formula	space group	case	theory	remark	result
SnPt6Ba2Ge	#12	-	HISS	-	density of states within about 0.4 eV of the Fermi level 0.269 states/eV per atom
InGaAl3Sb5	R3m	(11-20) surface, 8.8 Å film	r²SCAN+SOC	doubtful: it includes the strain energy of another functional's geometry	surface energy 0.5 J/m2
A15 V3Ge	-	Na on the Ge site (Na_Ge), on 1 of 8 sublattice sites	r²SCAN+SOC	-	substitution energy 6.1 eV
In3RuY3Ge2	#189	-	PET-OMAD-S (machine-learned potential)	-	bulk modulus 84 GPa
PbCs2GeSb2	#8	-	HSE06	-	calculated band gap 0.5 eV
MgSr8Ba2	#123	neutral vacancy on the Sr sublattice (VSr) (site 2 of 3), 33 atoms per supercell	PBEsol	-	density of states within about 0.4 eV of the Fermi level 1.538 states/eV per atom
GaCdInF6	#149	-	r²SCAN	-	lattice constant a 5.607 Å; lattice constant c 5.639 Å
In2Rb2As2O	#12	-	PBEsol	-	shear modulus (Hill average) 17.59 GPa; Young's modulus (Hill average) 43.59 GPa; Poisson's ratio (Hill average) 0.239; longitudinal speed of sound in a polycrystal 3.217 km/s; transverse speed of sound in a polycrystal 1.884 km/s; elastic Debye temperature 207.0 K
CrGaB2O6	R-3	-	TASK	-	largest spin moment on one atom 3.069 μB
AlYO3 perovskite	-	Ti on the Al site (TiAl), on 1 of 8 sublattice sites	PBEsol	-	calculated widest gap near the Fermi level 3.764 eV; calculated gap between filled and empty levels 0.246 eV
Ba4SbAsH2	Imma	-	PBEsol	-	mean electron effective mass 0.20 m_e
Nb2LiNaSe4	#164	(10-10) slab, 6.1 Å thick film	PBEsol	doubtful: the gap is so narrow that the bands may be crossed or inverted	calculated smallest direct gap 0.203 eV
Al2Cu4AgNi	#160	(11-20) slab, 8.3 Å thick film	r²SCAN	-	work function 4.8 eV
Zn4HgS3Se2	#44	-	Stillinger-Weber (force field)	-	lowest optical phonon at the zone centre (negative if imaginary) 46.66 cm⁻¹
BaCuAlSi2	I-4m2	(100) surface, 8.7 Å film	HSE06	doubtful: it includes the strain energy of another functional's geometry	surface energy 0.8 J/m2
AlPt5Hf	#123	neutral antisite Hf on the Al sublattice (HfAl), pure-element reservoirs, 28-atom supercell	r²SCAN+SOC	doubtful: it includes the strain energy of another functional's geometry	formation energy 1.0 eV
GaLa2N3	#15	(001) slab, 11.9 Å thick film	LDA	-	calculated band gap 1.6 eV
ZnMgCu4Au2	#21	-	PBEsol	-	bulk modulus 139 GPa
SnTaTi2	#131	neutral antisite Ta on the Sn sublattice (TaSn), 32 atoms per supercell	OFR2	-	density of states within about 0.4 eV of the Fermi level 1.244 states/eV per atom
Pb7Se3Te4	#8	neutral interstitial H atom (H_i), pure-element reservoirs, 42-atom supercell	mBEEF	doubtful: it includes the strain energy of another functional's geometry	formation energy 1.8 eV
Bi4Sc5Se	#139	(100) slab, 8.3 Å thick film	vdW-DF2	-	calculated band gap 0.0 eV
CuNiWTi	#99	Pt on the Cu site (PtCu), on 1 of 8 sublattice sites	LDA	doubtful	net spin moment of the cell 0.000 μB
ZrCl2I2	#13	Se on the Cl site (SeCl), on 1 of 12 sublattice sites	LDA	-	net spin moment of the cell 1 μB; largest spin moment on one atom 0.220 μB
La6As2SbP3	#12	-	PBEsol	-	volume 28 Å³/atom